{"compound": "Ga1 Ir1 Sr1", "space_group": "P4/nmm, no. 129", "method": "DFT-r2SCAN", "C11 [GPa]": 137, "C12 [GPa]": 32.2, "C13 [GPa]": 23.2, "C33 [GPa]": 41.9, "C44 [GPa]": 27.1, "C66 [GPa]": 51.8}
{"compound": "Cr1 Ga1 S3", "space_group": "C2/c, no. 15", "method": "DFT-r2SCAN", "C44 [GPa]": 54.2, "C55 [GPa]": 47.3, "C66 [GPa]": 41.1, "C15 [GPa]": 0.5, "C25 [GPa]": 9.1, "C35 [GPa]": -10.0}
{"compound": "Au2 Te3 Zr1", "space_group": "C2/m, no. 12", "method": "r²SCAN+rVV10", "C44 [GPa]": 16.2, "C55 [GPa]": 24.4, "C66 [GPa]": 12.2, "C15 [GPa]": 11.0, "C25 [GPa]": 8.9, "C35 [GPa]": 10.0}
{"compound": "CaGaAl", "space_group": "C2/m", "method": "DFT-r2SCAN", "C46 [GPa]": 4.2}